DFT results

Formula	System	Functional	Remark	Result
bare Ru(0001)	reaction Ru(tmm)(CO)3 → Ru(tmm)(CO)2* + CO* (Ru(tmm)(CO)3 = tricarbonyl(trimethylenemethane)ruthenium) at a full inhibitor layer of butylsilane (bound by SiH3(nBu) → SiC4H10* + H2; 6.3 per nm²), less one molecule per cell,, 1.57 nm² cell, gas at 10 Pa	transition-state theory on optB88-vdW//r2SCAN+rVV10	not checked against measurements; a higher saddle may lie on the way; a spectator ligand has slipped on or left its metal; from a constrained structure, not a true saddle; other bonds change too; the inhibitors move aside, over an unknown barrier; the product can fall back, so it assumes a further step that takes 1 s; the reference layer relaxed to a lower form; with estimated vibrations	log10 of net reaction events per site per second at 150 °C, disregarding competing reactions -45.6; log10 of net reaction events per site per second at 250 °C, disregarding competing reactions -39.6; log10 of net reaction events per site per second at 350 °C, disregarding competing reactions -35.5
bare W(110)	reaction Hf(OiPr)4 → Hf(OiPr)3* + OiPr* (Hf(OiPr)4 = tetraisopropoxohafnium) at a full inhibitor layer of aniline (bound by aniline → C6H6N* + ½ H2; 2.7 per nm²), 1.48 nm² cell, gas at 10 Pa	transition-state theory on r2SCAN+rVV10	not checked against measurements; with estimated vibrations	log10 A (s⁻¹), reaction from the adsorbed state, 250 °C 10.3; base-10 logarithm of the unimolecular rate constant from the adsorbed state in s⁻¹ at 250 °C -2.4
amorphous SiO2 film surface with an areal OH density of 4.1/nm²	reaction O-H* + Ru(EtCp)2 → O-Ru(EtCp)* + EtCpH (Ru(EtCp)2 = bis(ethylcyclopentadienyl)ruthenium) at a full inhibitor layer of 1,3-dimethylimidazol-2-ylidene (bound by IMe + H* → C5H9N2*; 0.7 per nm²), supercell area 1.45 nm², p_gas = 10 Pa	transition-state theory on rev-vdW-DF2//r2SCAN+rVV10	not checked against measurements; one patch of a glass that a learned potential made; the slab has a lower form; with estimated vibrations	log10 of the desorption rate constant of the gaseous product in s⁻¹ at 250 °C 4.7
bare (110) face of molybdenum	inhibitor layer of (dimethylamino)dimethyl(3,3,3-trifluoropropyl)silane (bound by SiMe2(C2H4CF3)(NMe2) → SiC7H15NF3* + ½ H2), in-plane cell area 1.54 nm², areal density of 0.7 molecules/nm²	r2SCAN+rVV10	-	electronic work function (eWF) 3.93 eV
bare TiN(100) slab	reaction Mo(cht)(CO)3 → Mo(cht)(CO)2* + CO* (Mo(cht)(CO)3 = tricarbonyl(cycloheptatriene)molybdenum) at a full inhibitor layer of trimethoxy(propyl)silane (bound by Si(nPr)(OMe)3 → SiC5H13O2* + CH3O*; 1.7 per nm²), slab cell with a surface area of 1.78 nm²	optB88-vdW//r2SCAN+rVV10	not checked against measurements; the top may be a constrained point on the way into the layer	transition-state level, with the zero of energy at the separated reactants 0.53 eV; activation barrier relative to the adsorbed state 1.53 eV; ΔETS, inhibited minus uninhibited surface, each at its best site 1.37 eV
bare Cu(100)	reaction Ru(tmm)(CO)3 → C7H5O3Ru* + H* (by C-H scission; Ru(tmm)(CO)3 = tricarbonyl(trimethylenemethane)ruthenium), 1.01 nm² cell, gas at 10 Pa	transition-state theory on optB88-vdW//r2SCAN+rVV10	r2SCAN+rVV10 missed its lab check on sticking probabilities	lg(k_rev/s⁻¹), T = 250 °C 8.4; log10 of the fraction of impinging molecules that react at 250 °C -7.5
bare (0001) face of cobalt	reaction MoCl5 → MoCl4* + Cl* at a full inhibitor layer of butanethiol (bound by BuSH → C4H9S* + ½ H2; 6.1 per nm²), slab cell with a surface area of 1.47 nm²	r2SCAN+rVV10	not checked against measurements; a surface atom is drawn up, over an unknown barrier; from a constrained structure, not a true saddle; the adsorbed precursor is ionized, so this holds only at about one per cell	activation barrier relative to the adsorbed state 2.53 eV
amorphous HfO2 film surface with an areal OH density of 6.7/nm²	reaction [C4H7O2]* + Hf(NMe2)4 → NMe2* + [C4H7O2]Hf(NMe2)3* (Hf(NMe2)4 = tetrakis(dimethylamido)hafnium) at a full inhibitor layer of butanoic acid (bound by nPrCOOH + OH* → C4H7O2* + H2O; 5.0 per nm²), less one molecule per cell,, slab cell with a surface area of 1.19 nm²	optB88-vdW//r2SCAN+rVV10	not checked against measurements; a higher saddle may lie on the way; from a constrained structure, not a true saddle; one patch of a glass that a learned potential made	transition-state level, with the zero of energy at the separated reactants 2.09 eV; activation barrier relative to the adsorbed state 3.24 eV
disordered RuO2 layer on Ru(0001), with 3.8 OH per nm² (a model of ruthenium's native oxide)	bis(ethylcyclopentadienyl)ruthenium adsorbed on a full inhibitor layer of acetic acid (bound by AcOH + OH* → C2H3O2* + H2O; 3.8 per nm²), less one molecule per cell,, slab cell with a surface area of 1.57 nm²	transition-state theory on optB88-vdW//r2SCAN+rVV10	not checked against measurements; a better pose may have been missed; its electronic state is in doubt; one patch of a glass that a learned potential made; the reference layer relaxed to a lower form; with estimated vibrations	Arrhenius parameter Ea of molecular desorption at 250 °C 1.01 eV; log10(k_des/s⁻¹) for molecular desorption at 150 °C 6.2; log10(k_des/s⁻¹) for molecular desorption at 250 °C 8.5; log10(k_des/s⁻¹) for molecular desorption at 350 °C 10.0
bare NiAl(110) slab	reaction Ru(EtCp)2 → C14H17Ru* + H* (by C-H scission; Ru(EtCp)2 = bis(ethylcyclopentadienyl)ruthenium), supercell area 0.92 nm², p_gas = 10 Pa	transition-state theory on rev-vdW-DF2//r2SCAN+rVV10	this method missed its lab check on sticking probabilities; crowded by its periodic images	Arrhenius activation energy of the surface reaction starting from the adsorbed state at 250 °C 0.74 eV; base-10 logarithm of the unimolecular rate constant from the adsorbed state in s⁻¹ at 250 °C 5.6; lg(k_rev/s⁻¹), T = 250 °C 10.6; log10 of the fraction of impinging molecules that react at 250 °C -3.9
dimerized Si(100)-(2×1) slab bearing one NH2 per dimer along one side of the row and one H per dimer along the other	reaction Si-H* + MoCl5 → Si-Cl* + MoHCl4, slab cell with a surface area of 1.18 nm²	rev-vdW-DF2//r2SCAN+rVV10	not checked against measurements	reaction energy with the products still adsorbed, referenced to the separated reactants -0.80 eV; net reaction energy with reactants and products at infinite separation -0.25 eV; E_des of the gaseous product 0.55 eV
bare (111) face of platinum	reaction Ru(EtCp)(NC4H4) → Ru(EtCp)* + NC4H4* (Ru(EtCp)(NC4H4) = (ethylcyclopentadienyl)(pyrrolyl)ruthenium), slab cell with a surface area of 1.07 nm²	optB88-vdW//r2SCAN+rVV10	r2SCAN+rVV10 missed its lab check on barriers; its electronic state is in doubt	transition-state level, with the zero of energy at the separated reactants -1.44 eV
β-Si3N4(0001) with 6.0 OH and 6.0 NH per nm², carrying the product of O-H* + Mo(NtBu)2(NMe2)2 → O-Mo(NtBu)2(NMe2)* + HNMe2	reaction Mo(NtBu)2(NMe2)* + H2 → MoH(NtBu)2* + HNMe2, slab cell with a surface area of 1.50 nm²	HSE06-D3(BJ)//r2SCAN+rVV10	not checked against measurements; the precursor's own reaction is doubtful; the reference surface relaxed to a lower form; the slab has a lower form	transition-state level, with the zero of energy at the separated reactants 1.36 eV; reaction energy with the products still adsorbed, referenced to the separated reactants -0.21 eV; net reaction energy with reactants and products at infinite separation 0.79 eV; E_des of the gaseous product 1.00 eV
wurtzite-type CoO(0001) surface with a bridging OH coverage of 5.7 nm⁻² (model of the native oxide of Co)	reaction Ru(acac)2(CO)2 → RuC12H14O6* (in which the surface's O-H bond parts; Ru(acac)2(CO)2 = bis(acetylacetonato)dicarbonylruthenium), supercell area 1.40 nm², p_gas = 10 Pa	transition-state theory on rev-vdW-DF2//r2SCAN+rVV10	this method missed its lab check on sticking probabilities; a lower, reacted state exists; this method nearly closes the oxide's gap	Arrhenius activation energy of the surface reaction starting from the adsorbed state at 250 °C 0.83 eV; base-10 logarithm of the unimolecular rate constant from the adsorbed state in s⁻¹ at 250 °C 3.9; lg(k_rev/s⁻¹), T = 250 °C 1.5; log10 of the forward turnover frequency in s⁻¹ at 250 °C, neglecting the reverse reaction -4.4
amorphous Ta2O5 with 4.7 OH per nm², carrying the product of Ru(PhEt)(Et-chd) → RuC8H12* + C8H10* (and then C8H10 leaves to the gas)	reaction Ru(Et-chd)* + H2 → Ru(H2)* + Et-chd (with the co-reactant's H-H bond parted), 1.27 nm² cell	r2SCAN+rVV10	not checked against measurements; a barrierless path may exist; a higher saddle may lie on the way; a lower path may exist; one patch of a glass that a learned potential made; the precursor's own reaction is doubtful; the slab has a lower form	transition-state level, with the zero of energy at the separated reactants 1.13 eV
bare (111) face of rhodium	tetrakis(dimethylamido)hafnium adsorbed on a full inhibitor layer of aniline (bound by aniline → C6H6N* + ½ H2; 3.0 per nm²), less one molecule per cell,, slab cell with a surface area of 0.99 nm²	transition-state theory on r2SCAN+rVV10	not checked against measurements; r2SCAN+rVV10's magnetism here may be an artefact; with estimated vibrations	Arrhenius parameter Ea of molecular desorption at 250 °C 1.50 eV; log10 of the prefactor of molecular desorption in s⁻¹ at 250 °C 23.7; log10(k_des/s⁻¹) for molecular desorption at 150 °C 5.8; log10(k_des/s⁻¹) for molecular desorption at 250 °C 9.2; log10(k_des/s⁻¹) for molecular desorption at 350 °C 11.5
Si0.5Ge0.5(100), with OH on each dimer's Si and H on its Ge, on alternate sides of the row	reaction O-H* + Hf(NMe2)4 → O-Hf(NMe2)3* + HNMe2 (Hf(NMe2)4 = tetrakis(dimethylamido)hafnium), 1.22 nm² cell, gas at 10 Pa	transition-state theory on rev-vdW-DF2//r2SCAN+rVV10	this method missed its lab check on sticking probabilities; an upper limit; no saddle was found; one random arrangement of the alloy	log10 of net reaction events per site per second at 150 °C, disregarding competing reactions 4.1; log10 of net reaction events per site per second at 250 °C, disregarding competing reactions 4.1; log10 of net reaction events per site per second at 350 °C, disregarding competing reactions 4.0; log10 of net reaction events per site per second at 450 °C, disregarding competing reactions 4.0
bare cubic-phase TaN(100) with a distortion	reaction Hf(OiPr)4 → C12H27HfO4* + H* (by C-H scission, on the surface's metal atoms; Hf(OiPr)4 = tetraisopropoxohafnium), slab cell with a surface area of 1.54 nm²	rev-vdW-DF2//r2SCAN+rVV10	not checked against measurements; a structure isn't fully relaxed; its electronic state is in doubt; the ideal slab's distortion is peculiar to this cell	reaction energy with the products still adsorbed, referenced to the separated reactants -4.61 eV
amorphous WO3 surface bearing 4.1 OH groups per square nanometer, a model of the native oxide on W metal	H2 adsorbed on a full inhibitor layer of butylphosphonic acid (bound by BuPO3H2 + OH* → PC4H10O3* + H2O; 1.4 per nm²), supercell area 1.46 nm², p_gas = 10 Pa	transition-state theory on ωB97M-V//r2SCAN+rVV10	r2SCAN+rVV10 missed its lab check on layers' densities and losses; one patch of a glass that a learned potential made	log10 of the equilibrium fractional coverage by the intact molecule at 250 °C, ignoring reactions -7.9
bare tetragonal W2N(001) in the β-Mo2N structure	reaction HfCl4 → HfCl3* + Cl*, supercell area 1.46 nm², p_gas = 10 Pa	transition-state theory on r2SCAN+rVV10	this method missed its lab check on sticking probabilities; the slab has a lower form	Arrhenius activation energy of the surface reaction starting from the adsorbed state at 250 °C 0.83 eV; log10 A (s⁻¹), reaction from the adsorbed state, 250 °C 13.2; base-10 logarithm of the unimolecular rate constant from the adsorbed state in s⁻¹ at 250 °C 5.2; log10 of the forward turnover frequency in s⁻¹ at 250 °C, neglecting the reverse reaction 4.1
rutile SnO2(110) with 4.7 nm⁻² terminal OH and 4.7 nm⁻² bridging OH	reaction O-H* + MoF6 → O-MoF5* + HF, slab cell with a surface area of 1.29 nm²	rev-vdW-DF2//r2SCAN+rVV10	not checked against measurements; other bonds change too; sensitive to the slab's thickness	reaction energy with the products still adsorbed, referenced to the separated reactants -0.79 eV; net reaction energy with reactants and products at infinite separation -0.19 eV; E_des of the gaseous product 0.60 eV
native-oxide-model Ru(0001) (disordered RuO2 layer, 3.8 OH per nm²) paired against amorphous SiO2 with an OH coverage of 4.1 nm⁻²	initial uptake of pentakis(dimethylamido)tantalum with no inhibitor, under 10 Pa of precursor	transition-state theory on rev-vdW-DF2//r2SCAN+rVV10 (no better than guessing on published processes)	this method missed its lab check on sticking probabilities; first steps on ideal surfaces, not a film's selectivity; one patch of a glass that a learned potential made; the slab has a lower form; this approach missed its lab check on selectivity; uptake on oxidised Ru may be too high	log₁₀(r(oxidised Ru)/r(SiO2)), T = 150 °C 0.0; log₁₀(r(oxidised Ru)/r(SiO2)), T = 250 °C 0.0; log₁₀(r(oxidised Ru)/r(SiO2)), T = 350 °C 0.0